SevenNet-l3i5 (machine-learned potential) predicts that Mg3CuO4 in Pm-3m has an atomic volume of 10 Å3/atom.

PBEsol predicts that ZrAg2In in P4mm has a N(E) within ~0.2 eV of EF of 0.619 states/eV per atom, an average Fermi velocity of 4.449 10⁵ m/s, an arithmetic mean of the Voigt and Reuss shear moduli of 28.81 GPa, a VRH Young's modulus of 79.45 GPa, a C11 of 126.6 GPa and a C12 of 95.88 GPa.

PBEsol+D3(BJ) predicts that Na8SF6 in R-3 has a calculated electronic band gap of 2.9 eV.

r²SCAN+D3(BJ) gives MgGa3 in I4/mmm an atomic volume of 17 Å3/atom.

PBEsol gives ZrRuIr6 in P4/mmm a lowest Γ-point phonon frequency excluding acoustic modes (imaginary reported as negative) of 124.8 1/cm, a phonon-limited basal-plane resistivity at 300 K of 14.79 μΩ·cm, a phonon-limited resistivity along the c axis at 300 K of 14.23 μΩ·cm, a λe-ph of 0.376 and an electron mean free path at 300 K of 5.890 nm.

HSE12s gives ScCu4Ga in F-43m a calculated electronic band gap of 0.0 eV.

HSE06+D3(BJ) gives In2Ga2TeSe2S in Cm a calculated electronic band gap of 1.3 eV.

MACE-MPA-0 (machine-learned potential) predicts that TlScF6 in R-3 (at 20 GPa) (remark: without LO-TO splitting) has a maximum zone-center phonon frequency (no LO-TO splitting) of 616 1/cm.

HSE12s gives GaBP2 in P3m1 a calculated minimum vertical band gap of 1.188 eV.

r2SCAN gives Ti2Si in I4/mcm a heat of formation of -0.7 eV per atom.

PET-OMat-S (machine-learned potential) gives ordered Ta2W0.5Mo0.5 in P4/mmm an atomic volume of 17 Å3/atom.

PBEsol+DMFT predicts that MnCoNi4 in Pmm2 (at 20 GPa) has a calculated electronic band gap of 0.0 eV.

r²SCAN+rVV10 gives MgAg2SiTe4 in I-4 (remark: doubtful) a conduction-band effective mass of 0.15 m₀.

PET-OMAD-S (machine-learned potential) predicts that ordered In0.5Al0.5As0.25Sb0.75 in P-4m2 has a bulk modulus B0 of 50 GPa.

CHGNet 0.3.0 (machine-learned potential) gives ordered PbSe0.5Te0.5 in R-3m (-3% biaxial strain in the (0001) plane) an atomic volume of 32 Å3/atom.

r²SCAN+SOC gives NbCuNi6 in Cmmm an atomic volume of 11 Å3/atom.